First-principles data

formula & theory & remark & n-SBH [eV] & p-SBH [eV] \\
\hline
cubic CdS (110) contacted by hexagonal NdGa$_{2}$ (10-11) & r2SCAN+rVV10 with HSE06 band edges & this method failed a lab check: a barrier's change between two metals on one substrate; 4f levels left out & 0.442 & 1.67 \\
trigonal La$_{2}$O$_{3}$ (0001) contacted by hexagonal WC (10-10) & r2SCAN+rVV10 with HSE06 band edges & this method failed a lab check: a barrier's change between two metals on one substrate & 3.23 & 2.04 \\
I4/mmm MoSi2(001) on R-3m NaHF2(01-12) & r2SCAN+rVV10 with HSE06 band edges & this method failed a lab check: a barrier's change between two metals on one substrate & 2.64 & 6.77 \\
cubic GaSb (110) contacted by bcc Nb (110) & r2SCAN+rVV10 with HSE06 band edges & this method failed a lab check: a barrier's change between two metals on one substrate & 0.307 & 0.307 \\